DFT results

B20 RuGe in P213, +1% uniaxial strain along [111]
functional: PET-OMat-S (machine-learned potential)
remark: without LO-TO splitting
highest Γ-point phonon frequency: 287 cm-1

NaIn2BiI6 in R3
functional: AM05
volume: 42.5 Å^3/atom

In2GaAl2N5 in I-4m2
functional: GGA-PBEsol
volume: 12.5 Å^3/atom

Ti2CN in #141
functional: HSE
volume: 9.6 Å^3/atom

PtSO4 in I-4
functional: r²SCAN
lowest optical-branch frequency at the BZ center (negative for an imaginary mode): 172.1 cm-1
lattice thermal conductivity at 300 K, averaged over x, y and z: 22.96 W/(m K)
lattice thermal conductivity κ_⊥ (normal to c) at 300 K: 31.24 W/(m K)
κ_l,avg (300 K, no isotope scattering): 23.07 W/(m K)

Ta2P3 in #187
functional: GGA-PBEsol
bulk modulus B: 162 GPa

LaTi2Ir3 in P4/mmm
functional: GGA-PBEsol
bulk modulus B: 180 GPa

NiRuW2 in #25
functional: SOGGA11
volume: 14.3 Å^3/atom

CuAg2GeS4 in #82
functional: r²SCAN
300 K lattice-scattering resistivity in the basal plane: 97.36 μΩ cm
phonon contribution to the c-axis resistivity at 300 K: 116.8 μΩ cm
EPC constant λ: 0.460
average distance an electron travels between collisions at 300 K: 3.092 nm

PbN3Cl in #11
functional: r²SCAN
volume: 17.2 Å^3/atom

chalcopyrite CdGeP2 in I-42d
functional: PET-OMAD-S (machine-learned potential)
bulk modulus B: 72 GPa

AlNiSc in #189
functional: GGA-PBEsol
bulk modulus B: 116 GPa

Pd3Pt2 in #139, under biaxial strain of +1.5% in the (110) plane
functional: r²SCAN
lowest optical-branch frequency at the BZ center (negative for an imaginary mode): 55.06 cm-1

Tl2PBi in I-42d
functional: GGA-PBEsol
remark: metallic, and in good metals electrons carry most of the heat; the lattice part leaves out scattering by electrons, so may be too high
lowest optical-branch frequency at the BZ center (negative for an imaginary mode): 11.36 cm-1
c-axis component of the lattice thermal conductivity tensor at 300 K: 0.571 W/(m K)

SrLi2GeSe2S2 in #42
functional: GGA-PBEsol
direction-averaged hole mass m_h (harmonic mean): 0.679 m0
Voigt–Reuss–Hill shear modulus: 21.51 GPa
VRH Young's modulus: 54.49 GPa
Poisson's ratio (Voigt–Reuss–Hill average): 0.267
longitudinal sound velocity v_l (polycrystalline): 4.232 km/s

Sc6Sn2O in P-3m1
functional: r²SCAN
formation energy: -1.16 eV atom⁻¹

AlZnAgTi in #216
functional: r2SCAN+SOC
DOS within ~0.2 eV of E_F: 0.595 states/eV per atom
mean Fermi velocity ⟨v_F⟩: 3.091 10⁵ m/s

SnCdN2 in #122
functional: GGA-PBEsol
lowest optical-branch frequency at the BZ center (negative for an imaginary mode): 99.59 cm-1

Hg4MgSTe4 in #119, under an applied pressure of 3 GPa
functional: HSE
theoretical band gap: 0.66 eV

In2MgSiO6 in #146
functional: WC
volume: 10.6 Å^3/atom

Cu2Ir in #164
functional: BEEF-vdW
formation energy: 0.06 eV atom⁻¹

Ti2ZrHf3N6 in #187
functional: HSE
theoretical band gap: 0.00 eV

GaLaF6 in #225
functional: GGA-PBEsol
formation energy: -3.37 eV atom⁻¹

Ga6InAs5Sb2 in #44
functional: HSE
theoretical band gap: 0.53 eV

GaInPAs in #25
functional: r²SCAN
lowest optical-branch frequency at the BZ center (negative for an imaginary mode): 74.61 cm-1
lattice thermal conductivity at 300 K, averaged over x, y and z: 29.00 W/(m K)
κ_l,avg (300 K, no isotope scattering): 29.26 W/(m K)

Fe3Zn in Pm-3m
functional: optB86b-vdW
lowest optical-branch frequency at the BZ center (negative for an imaginary mode): 194.8 cm-1

AlIn4CuSe8 in #111
functional: GGA-PBEsol
formation energy: -0.52 eV atom⁻¹

GeP2 in #205, under an applied pressure of 16 GPa
functional: GGA-PBEsol
lowest optical-branch frequency at the BZ center (negative for an imaginary mode): 85.04 cm-1

Sn7Pd5 in #107, -3% axial strain in the [100] direction
functional: GGA-PBEsol
theoretical band gap: 0.00 eV

Ba2PtAu in Amm2, at 3 GPa
functional: N12
DOS within ~0.2 eV of E_F: 0.540 states/eV per atom
mean Fermi velocity ⟨v_F⟩: 5.309 10⁵ m/s

AlNbO4 in P2/c
functional: r²SCAN
cell parameter a: 4.541 angstrom
cell parameter along the b axis: 5.450 angstrom
c-axis length: 4.867 angstrom
crystal density: 5.072 g/cm^3
mean nearest-neighbour distance: 1.891 angstrom
β angle of the conventional unit cell: 91.88 °

GaCdCrF6 in #149
functional: HSE
largest single-site spin moment (m_max): 2.591 μ_B